Calculated properties

## amorphous gallium-zinc oxide (2:1 Ga:Zn), O atom (neighbours Ga at 1.80 Å (which has 4 O), Zn at 1.92 Å (4 O), Zn at 1.93 Å (5 O)), defect-free, quenched sample 2, 1 eV broadening, energy scale calibrated to ZnO's measured peak
LAK with a full core hole on r²SCAN geometries results
remark: not checked against measurements; a learned potential made the glass
O K-edge XANES peak height (absolute cross section, peak 1 of 2): 0.97 Mb
σ$_{peak}$ (O K-edge, 2nd of 2 peaks): 0.36 Mb

## non-crystalline In–Ga–Zn oxide with [In]:[Ga]:[Zn] = 10:1:1, O atom (neighbours Ga at 1.85 Å (which has 4 O), Zn at 2.07 Å (5 O), In at 2.12 Å (4 O); 3.01 Å from the defect) at an O vacancy (charge 0; the missing O was bonded to 3 In and 1 Ga; nearest metals Ga at 1.7 Å, In at 1.9 Å, In at 2.4 Å, In at 2.9 Å and In at 3.5 Å), 1 eV broadening, energy scale calibrated to ZnO's measured peak
LAK with a full core hole on r²SCAN geometries results
remark: not checked against measurements; a learned potential made the glass
O K-edge XANES peak height (absolute cross section, peak 1 of 4): 0.82 Mb
σ$_{peak}$ (O K-edge, 2nd of 4 peaks): 0.95 Mb
absolute height of the 3rd of 4 oxygen K-edge absorption peaks: 0.94 Mb
O K-edge absorption cross section at the 4th of 4 peaks: 0.45 Mb

## non-crystalline In–Ga–Zn oxide with [In]:[Ga]:[Zn] = 3:2:1, O atom (neighbours In at 2.09 Å (which has 6 O), In at 2.12 Å (6 O), In at 2.32 Å (6 O), In at 2.33 Å (5 O)), defect-free, quenched sample 8, 1 eV broadening, energy scale calibrated to ZnO's measured peak
r²SCAN with half a core hole results
remark: not checked against measurements; a learned potential made the glass
O K-edge XANES peak height (absolute cross section, peak 1 of 3): 1.09 Mb
σ$_{peak}$ (O K-edge, 2nd of 3 peaks): 0.95 Mb
absolute height of the 3rd of 3 oxygen K-edge absorption peaks: 0.44 Mb

## amorphous indium-gallium oxide (1:5 In:Ga), O atom (neighbours Ga at 1.87 Å (which has 5 O), Ga at 1.97 Å (4 O), In at 2.03 Å (6 O); 3.56 Å from the defect) at an O vacancy (charge 0; the missing O was bonded to 4 Ga; nearest metals Ga at 1.9 Å, Ga at 1.9 Å, Ga at 2.4 Å, Ga at 2.8 Å and Ga at 3.1 Å), 1 eV broadening, energy scale calibrated to ZnO's measured peak
r²SCAN with half a core hole results
remark: not checked against measurements; a learned potential made the glass; includes a lasting rearrangement of the glass
O K-edge XANES peak height (absolute cross section, peak 1 of 4): 0.79 Mb
σ$_{peak}$ (O K-edge, 2nd of 4 peaks): 1.14 Mb
absolute height of the 3rd of 4 oxygen K-edge absorption peaks: 0.74 Mb
O K-edge absorption cross section at the 4th of 4 peaks: 0.49 Mb

## amorphous In-Ga oxide (In:Ga = 1:2), O atom (neighbours Ga at 1.86 Å (which has 4 O), Ga at 1.89 Å (4 O), In at 2.17 Å (6 O)), defect-free, quenched sample 7, 1 eV broadening, energy scale calibrated to ZnO's measured peak
r²SCAN with a full core hole results
remark: not checked against measurements; a learned potential made the glass
O K-edge XANES peak height (absolute cross section, peak 1 of 3): 1.24 Mb
σ$_{peak}$ (O K-edge, 2nd of 3 peaks): 0.86 Mb
absolute height of the 3rd of 3 oxygen K-edge absorption peaks: 0.94 Mb

## amorphous In-Zn oxide (In:Zn = 5:1), O atom (neighbours In at 2.19 Å (which has 5 O), In at 2.22 Å (5 O), In at 2.23 Å (5 O), In at 2.44 Å (6 O)), defect-free, quenched sample 4, 1 eV broadening, energy scale calibrated to ZnO's measured peak
r²SCAN with half a core hole results
remark: not checked against measurements; a learned potential made the glass
maximum cross section σ$_{max}$ of the sole O K-edge absorption peak: 1.36 Mb

## amorphous In-Zn oxide (In:Zn = 2:1), O atom (of a hydroxyl; neighbours In at 2.21 Å (which has 5 O), In at 2.25 Å (6 O), In at 2.45 Å (6 O); H at 0.975 Å; 0.98 Å from the defect) at interstitial H (charge +1; as a hydroxyl; nearest metals In at 2.6 Å, In at 2.6 Å, In at 2.6 Å, In at 2.7 Å and Zn at 2.8 Å), 1 eV broadening, energy scale calibrated to ZnO's measured peak
r²SCAN with a full core hole results
remark: not checked against measurements; a learned potential made the glass; includes a lasting rearrangement of the glass
O K-edge XANES peak height (absolute cross section, peak 1 of 3): 1.54 Mb
σ$_{peak}$ (O K-edge, 2nd of 3 peaks): 0.78 Mb
absolute height of the 3rd of 3 oxygen K-edge absorption peaks: 0.46 Mb

## non-crystalline In–Ga–Zn oxide with [In]:[Ga]:[Zn] = 1:4:1, O atom (neighbours Ga at 1.85 Å (which has 4 O), Zn at 2.01 Å (4 O), In at 2.13 Å (6 O), Zn at 2.28 Å (4 O)), defect-free, quenched sample 1, 1 eV broadening, energy scale calibrated to ZnO's measured peak
r²SCAN with half a core hole results
remark: not checked against measurements; a learned potential made the glass
O K-edge XANES peak height (absolute cross section, peak 1 of 4): 1.10 Mb
σ$_{peak}$ (O K-edge, 2nd of 4 peaks): 1.22 Mb
absolute height of the 3rd of 4 oxygen K-edge absorption peaks: 0.67 Mb
O K-edge absorption cross section at the 4th of 4 peaks: 0.55 Mb

## amorphous form of InGaZnO$_4$, O atom (of a hydroxyl; neighbours In at 2.21 Å (which has 6 O), In at 2.22 Å (6 O), Ga at 2.23 Å (5 O); H at 0.965 Å; 0.96 Å from the defect) at interstitial H (charge +1; as a hydroxyl; nearest metals Ga at 2.6 Å, In at 2.7 Å, In at 2.7 Å, Ga at 3.0 Å and Zn at 3.4 Å), 1 eV broadening, energy scale calibrated to ZnO's measured peak
r²SCAN with a full core hole results
remark: not checked against measurements; a learned potential made the glass; includes a lasting rearrangement of the glass
O K-edge XANES peak height (absolute cross section, peak 1 of 3): 1.41 Mb
σ$_{peak}$ (O K-edge, 2nd of 3 peaks): 1.11 Mb
absolute height of the 3rd of 3 oxygen K-edge absorption peaks: 0.55 Mb

## amorphous indium-zinc oxide (1:2 In:Zn), O atom (neighbours Zn at 2.01 Å (which has 4 O), Zn at 2.04 Å (5 O), In at 2.16 Å (6 O), In at 2.17 Å (5 O)), defect-free, quenched sample 6, 1 eV broadening, energy scale calibrated to ZnO's measured peak
r²SCAN with a full core hole results
remark: not checked against measurements; a learned potential made the glass
O K-edge XANES peak height (absolute cross section, peak 1 of 2): 0.84 Mb
σ$_{peak}$ (O K-edge, 2nd of 2 peaks): 0.93 Mb

## non-crystalline In–Ga–Zn oxide with [In]:[Ga]:[Zn] = 2:3:1, O atom (neighbours Ga at 1.87 Å (which has 4 O), Zn at 1.93 Å (4 O), Zn at 2.00 Å (5 O), In at 2.38 Å (5 O)), defect-free, quenched sample 4, 1 eV broadening, energy scale calibrated to ZnO's measured peak
r²SCAN with a full core hole results
remark: not checked against measurements; a learned potential made the glass
O K-edge XANES peak height (absolute cross section, peak 1 of 3): 1.23 Mb
σ$_{peak}$ (O K-edge, 2nd of 3 peaks): 0.41 Mb
absolute height of the 3rd of 3 oxygen K-edge absorption peaks: 0.43 Mb

## amorphous gallium-zinc oxide (1:2 Ga:Zn), O atom (neighbours Ga at 1.80 Å (which has 4 O), Ga at 1.83 Å (4 O), Zn at 1.96 Å (4 O)), defect-free, quenched sample 7, 1 eV broadening, energy scale calibrated to ZnO's measured peak
LAK with a full core hole on r²SCAN geometries results
remark: not checked against measurements; a learned potential made the glass
O K-edge XANES peak height (absolute cross section, peak 1 of 2): 1.15 Mb
σ$_{peak}$ (O K-edge, 2nd of 2 peaks): 0.43 Mb

## non-crystalline In–Ga–Zn oxide with [In]:[Ga]:[Zn] = 1:3:2, O atom (neighbours Ga at 1.91 Å (which has 4 O), Zn at 1.97 Å (3 O), Zn at 2.15 Å (4 O), In at 2.16 Å (5 O)), defect-free, quenched sample 8, 1 eV broadening, energy scale calibrated to ZnO's measured peak
LAK with a full core hole on r²SCAN geometries results
remark: not checked against measurements; a learned potential made the glass
O K-edge XANES peak height (absolute cross section, peak 1 of 2): 1.04 Mb
σ$_{peak}$ (O K-edge, 2nd of 2 peaks): 0.76 Mb

## amorphous In-Zn oxide (In:Zn = 1:5), O atom (neighbours Zn at 2.01 Å (which has 4 O), Zn at 2.01 Å (4 O), In at 2.16 Å (5 O), In at 2.27 Å (6 O)), defect-free, quenched sample 1, 1 eV broadening, energy scale calibrated to ZnO's measured peak
r²SCAN with a full core hole results
remark: not checked against measurements; a learned potential made the glass
O K-edge XANES peak height (absolute cross section, peak 1 of 2): 1.03 Mb
σ$_{peak}$ (O K-edge, 2nd of 2 peaks): 1.02 Mb

## non-crystalline In–Ga–Zn oxide with [In]:[Ga]:[Zn] = 1:1:4, O atom (neighbours Zn at 1.93 Å (which has 4 O), Zn at 1.99 Å (4 O), Zn at 2.00 Å (4 O), Zn at 2.05 Å (4 O)), defect-free, quenched sample 6, 1 eV broadening, energy scale calibrated to ZnO's measured peak
LAK with a full core hole on r²SCAN geometries results
remark: not checked against measurements; a learned potential made the glass
O K-edge XANES peak height (absolute cross section, peak 1 of 2): 1.23 Mb
σ$_{peak}$ (O K-edge, 2nd of 2 peaks): 0.39 Mb

## amorphous gallium-zinc oxide (1:5 Ga:Zn), O atom (of a hydroxyl; neighbours Zn at 1.99 Å (which has 4 O), Zn at 2.09 Å (4 O), Zn at 2.10 Å (4 O); H at 0.968 Å; 0.97 Å from the defect) at interstitial H (charge +1; as a hydroxyl; nearest metals Zn at 2.4 Å, Zn at 2.6 Å, Zn at 2.6 Å, Zn at 3.0 Å and Ga at 3.0 Å), 1 eV broadening, energy scale calibrated to ZnO's measured peak
r²SCAN with a full core hole results
remark: not checked against measurements; a learned potential made the glass
maximum cross section σ$_{max}$ of the sole O K-edge absorption peak: 1.30 Mb

## amorphous gallium-zinc oxide (1:1 Ga:Zn), O atom (neighbours Ga at 1.86 Å (which has 4 O), Ga at 1.89 Å (4 O), Zn at 1.96 Å (4 O); 3.16 Å from the defect) at an O vacancy (charge +2; the missing O was bonded to 2 Ga and 1 Zn; nearest metals Zn at 2.7 Å, Ga at 2.7 Å, Ga at 3.1 Å, Zn at 3.7 Å and Ga at 3.8 Å), 1 eV broadening, energy scale calibrated to ZnO's measured peak
LAK with a full core hole on r²SCAN geometries results
remark: not checked against measurements; a learned potential made the glass
O K-edge XANES peak height (absolute cross section, peak 1 of 4): 1.08 Mb
σ$_{peak}$ (O K-edge, 2nd of 4 peaks): 1.01 Mb
absolute height of the 3rd of 4 oxygen K-edge absorption peaks: 0.46 Mb
O K-edge absorption cross section at the 4th of 4 peaks: 0.41 Mb